{"compound": "the reaction O3* → O2* + O* on Ru(10-15) precovered with 2.2 tmm per nm²", "system": "1.35 nm² cell, tmm: trimethylenemethane", "method": "rev-vdW-DF2", "remark": "this method missed its lab check on clean surfaces' barriers; an adsorbed state may be short-lived; it may split as it lands; the layer has a lower arrangement that the search missed; the layer rearranges into a higher form than its reference, and a lower one may exist; the search may have missed a lower arrangement of the layer; the barrier may be far too high, as the top wasn't joined to the reactant; no saddle, as the path falls straight to the products; further bonds break past the saddle", "energy of the proposed path's top above the adsorbed reactant [eV]": 0.62}
{"compound": "the reaction SiH2Br2* → SiHBr2* + H* on Mo/Si-terminated tetragonal MoSi2(110)", "method": "optB88-vdW//rev-vdW-DF2", "remark": "the same calculation in rev-vdW-DF2 missed its lab check; it probably has a faster way to split; no saddle was found on the path", "energy of the proposed path's top above the adsorbed reactant [eV]": 0.01, "energy of the proposed path's top relative to the gas-phase reactant [eV]": -2.04}